First-principles data

* gas-phase ion-pair formation e⁻ + AlMe2(OiPr) → AlMe(OiPr)⁺ + CH3⁻ + e⁻: CCSD(T)//ωB97X-D3(BJ) (remark: not checked against measurements) thermodynamic energy threshold E_thr at 0 K 9.75 eV
* Cl atom elimination upon electron attachment to isolated AlCl3(OH2) yielding AlCl2(OH2)⁻ as fragments held weakly together: CCSD(T)//ωB97X-D3(BJ) (remark: not checked against measurements) thermodynamic energy threshold E_thr at 0 K 3.30 eV